Computed values

Si-terminated Mo5Si3(110) with an adlayer of NH, 1.01 nm² cell
functional: optB88-vdW//rev-vdW-DF2
remark: not checked against measurements
average formation energy per adsorbate at a coverage of 1.0 nm⁻², relative to gas-phase NH3 and H2: -0.94 eV
average formation energy per adsorbate at a coverage of 4.0 nm⁻², relative to gas-phase NH3 and H2: -0.76 eV
average formation energy per adsorbate at a coverage of 6.0 nm⁻², relative to gas-phase NH3 and H2: -0.67 eV
average formation energy per adsorbate at a coverage of 8.0 nm⁻², relative to gas-phase NH3 and H2: -0.64 eV
average formation energy per adsorbate at a coverage of 9.9 nm⁻², relative to gas-phase NH3 and H2: -0.54 eV

TiN (Fm-3m), free-standing 0.21 nm thick (100) film, 1 atomic layer, 300 K, current along [011]
functional: RPBE on rescaled r2SCAN geometries
remark: not checked against measurements
Sharvin conductance per unit width: 2.90 G₀/nm
specific ballistic conductance Gb/A: 1.05 ×10¹⁵ S/m²
ballistic conductance per unit area relative to bulk: 0.855
bulk-normalized conductivity (CRTA, same τ as bulk): 0.500
ratio of majority-spin to total ballistic conductance: 85 %

CoSi2 (Fm-3m, No. 225), self-supporting film (orientation (111), thickness 0.61 nm), 6 atomic layers, both faces Si-terminated and cut 0.77 Å above the next Co layer, with 8.2 O atoms/nm² adsorbed in an ordered layer on the top face
functional: r²SCAN
density of states at the Fermi energy per conductor atom: 0.553 states/(eV atom)

fluorite CaF2, Ta_i center, in the growth that favours it most, with chemical potentials relative to the elements of 0 eV for Ta
functional: r2SCAN with HSE06 band edges
remark: a lower state may be missing; an unsure finite-size correction; not checked against measurements
ΔEf(q = +4) with the Fermi energy at the VBM: -14.14 eV
ΔEf(q = +3) with the Fermi energy at the VBM: -10.82 eV
ΔEf(q = +2) with the Fermi energy at the VBM: -5.11 eV
defect formation energy at mid-gap: 3.35 eV

Al on W's site in a stack of monoclinic HfO2(010) between W(110) electrodes with 5.6 more O per nm², in the electrode's outer plane at interface 1, at a site bonded to 1 O + 10 W, 9.4×10¹³ per cm²
functional: PBEsol
remark: one site in one model
Bader charge of the Al atom: 1.45 e

an O vacancy in amorphous In-Ga oxide (In:Ga = 1:1), 180-atom sample no. 1
functional: HSE06 (relaxed in HSE06)
remark: a learned potential made the glass; not checked against measurements; the highest saddle's energy is only estimated
long-range migration barrier from the lowest-energy site, charge state +2: 1.45 eV

gas-phase reaction Al(C2H5)2I → AlH(C2H5)I + C2H4
functional: RPBE//PBE0-D3(BJ)
remark: the same calculation in ωB97M-V missed its lab check
reaction enthalpy ΔrH at T = 298 K: 101.8 kJ/mol

GaN, v_Ga center, net spin 0 μB at charge +1 and 1 μB at charge 0, in a metastable form at charge 0
functional: r²SCAN
remark: the spin is unsure; may be a broken-symmetry spin state; such energies were too low in their lab check
vertical emission energy for radiative capture of an electron by the defect in charge state +1: 1.83 eV
E_abs for hole photoemission to the valence band from q = +1 (vertical): 0.54 eV

an intermediate of the gas-phase ligand exchange HfCl4 + SiH2Cl2 → HfHCl3 + SiHCl3, singlet, with both the old and the new bonds
functional: r2SCAN-D4//ωB97X-D3(BJ)
remark: not checked against measurements
298 K enthalpy referenced to the isolated reactants: 89.7 kJ/mol

a-InGaZnO4 obtained at a quenching rate of 3 K ps⁻¹, O atom (bonded to 1 In and 2 Ga; 2.77 Å from the defect) at an O vacancy holding two H (charge +2; as one H on metal and a hydroxyl; the missing O was bonded to 1 In, 1 Ga and 2 Zn; nearest metals Ga at 1.9 Å, Zn at 2.1 Å, Zn at 2.5 Å, In at 2.6 Å and Ga at 3.5 Å)
functional: r²SCAN
remark: not checked against measurements; a learned potential made the glass; includes a lasting rearrangement of the glass; without the cell's charged background, about 0.2 eV higher per unit of positive charge; with the core hole its sign may differ
initial-state O 1s core-level shift (CLS) from the mean O binding energy in the defect-free film: -0.07 eV
initial-state ΔBE(O 1s) vs. the same atom without the defect: 0.26 eV

tetragonal PbTiO3(001) thin film (space group P4mm) with rhodium (001) top and bottom electrodes shorted together, 17 cation planes thick, ending in TiO2, fcc Rh strained to fit the film, abrupt single-domain model
functional: TASK on r2SCAN+rVV10 geometries
remark: not checked against measurements; carriers spilled into the film in r2SCAN+rVV10, so barriers and fields reflect a pinned band edge, not the interface
Ez in the film (+z along the out-of-plane polarization): -3.7 MV/cm

Al5Mo (R-3c)
functional: r²SCAN
remark: not checked against measurements
SF, summed over both spins: 14.3 Å⁻²
average Fermi velocity: 6.88 ×10⁵ m/s
electronic density of states at the Fermi energy, N(EF): 0.240 states/(eV atom)